Calculated properties

[HSE06] RbSnAs (space group P63mc): calculated minimum direct band gap = 0.92 eV
[HSE06] Ag4SeS (space group P21/m): V/N = 23 Å^3/atom
[r2SCAN] MgB2H6 (space group R-3): net spin moment = 0.0 Bohr magnetons per atom
[r²SCAN, for the best-conducting or the mean polarisation] Sr3GeN (space group Pm-3m): energy of the lowest-lying plasmon mode for the most conducting or the mean polarization = 6.66 eV
[HSE06] CaSb2S4 (space group R-3m): calculated band gap = 1.5 eV
[DD-r²SCANH with spin-orbit coupling] Rb2HfF6 (space group P-3m1): energy by which the lowest direct gap exceeds the band gap with the DD-r2SCANH functional = 0.00 eV
[HSE06] LiB2N2I (space group Imm2): calculated band gap = 4.9 eV
[r2SCAN] RbSbClF3 (space group I-42m): V/N = 22 Å^3/atom
[r²SCAN+rVV10] Hf2NCl2 (space group R-3m): enthalpy of formation = -1.9 eV per atom
[PBEsol] TiWB2 (space group Amm2): phonon-limited electrical resistivity at 300 K in the lowest-resistivity direction = 9.94 μΩ cm, ratio of the largest to the smallest principal resistivity = 1.55, ρph(77 K) from Ziman's resistivity formula = 0.89 μΩ cm, phonon-limited TCR at 300 K = 0.46 % per K, Drude relaxation time at 300 K = 29.5 fs, plasma frequency (PBEsol) = 3.81 eV
[mBJ] Hg2GaTe3I (space group P1): calculated mBJ band gap = 1.60 eV
[r²SCAN+rVV10] SrBi2S4 (space group R-3m): enthalpy of formation = -1.0 eV per atom
[optB86b-vdW] AsSBr (space group Ama2): net spin moment = 0.0 Bohr magnetons per atom
[r2SCAN] MgCdGeSe4 (space group Pnma) (remark: without LO-TO splitting): top zone-centre optical mode = 309 cm⁻¹
[r²SCAN with the coupling to phonons] TiNb4In (space group Cmmm): linear specific heat coefficient at the r2SCAN level = 22.41 mJ/(mol K²)
[r2SCAN] RhIrAl2 (space group Fm-3m): phonon-limited resistivity at 300 K along the most conductive direction (r2SCAN) = 5.07 μΩ cm, resistivity ratio of the least conductive to the most conductive direction at the r2SCAN level = 1, electrical resistivity due to phonon scattering at 77 K, calculated with Ziman's formula and the r2SCAN functional = 0.64 μΩ cm, temperature coefficient of the phonon-limited resistivity at 300 K in r2SCAN = 0.39 % per K, Drude relaxation time at 300 K (r2SCAN) = 43.5 fs, r2SCAN plasma frequency = 4.71 eV
[derived from G0W0 from r²SCAN (with r²SCAN's spin-orbit coupling added)] Bi(NH2)S (space group Immm): calculated absolute deviation of the G0W0 bandgap with spin-orbit coupling from 0.95 eV = 0.24 eV
[r²SCAN+rVV10] NaAgIn4Pb (space group P4/nmm): mass density = 7.53 g cm⁻³, energy relative to the most stable decomposition products = 19 meV per atom, cohesive energy per atom = 2.67 eV per atom, total DOS at the Fermi energy = 0.36 per eV per atom
[r2SCAN] SmOs3B2 (space group P6/mmm) (remark: 4f moments left out): net spin moment = 0.0 Bohr magnetons per atom
[r2SCAN] cubic perovskite SrSiO3: enthalpy of formation = -3.0 eV per atom; vs expt.: SrSiO3 (C2/c): formation enthalpy = -1633.9 kJ/mol (298 K)
[r2SCAN] CaAuAsO4 (space group Cmcm): hole effective mass in the heaviest direction = 4.52 m_e, energy separation to the next band at the valence band maximum = 0.03 eV, smallest splitting between the lowest and next conduction bands near the conduction band minimum = 2.03 eV, minimum splitting between the top two valence bands near the VBM = 0.00 eV, energy separation between the CBM and the opposite-spin conduction band edge = 0.00 eV, energy separation between the VBM and the opposite-spin valence band edge = 0.00 eV
[r²SCAN+rVV10] Zn2H3(BF4) (space group Pmn21): net spin moment = 0.0 Bohr magnetons per atom
[r2SCAN] Rb4OBr2 (space group I4/mmm): enthalpy of formation = -1.6 eV per atom
[r2SCAN] Sr2CuSe (space group P3m1): enthalpy of formation = -1.2 eV per atom